Computed values

HSE06 ΔSCF on r²SCAN+rVV10 geometries gives a C atom (in C7H13N2Zr; bonded to 3 H and N; one of 2 alike) of the adsorbed product of the step O-Zr(C5H5)(NMe2)2* + NH3 → O-Zr(C5H5)(NH2)(NMe2)* + HNMe2 (earlier: ZrCp(NMe2)3 binds at O-H and loses NMe2 as HNMe2) on (101)-oriented α-cristobalite SiO2 with a single-silanol surface concentration of 4.9 × 10¹⁴ cm⁻² (adsorbed at an areal density of 0.61/nm²) (remark: its lab check passed, but had no case like this; the product may have lower forms) a C 1s core-electron binding energy (CEBE) from the adsorbate-free substrate's vacuum level on a scale anchored to one measured line of 291.30 eV.